Computed values

compound, symmetry, functional, lattice constant a [Å], lattice constant c [Å], density [g/cm³], mean distance to the nearest neighbour [Å], shortest distance between two atoms [Å]
TiMnSb, P63/mmc, DFT-PBEsol, 4.481, 5.496, 7.805, 2.641, 2.587